Computed values

At the PBEsol level, C8Cd3Si8 [#156] (wavelength: 450, thickness: 10) shows a reflectance difference between polarizations at 450 nm of 2 points.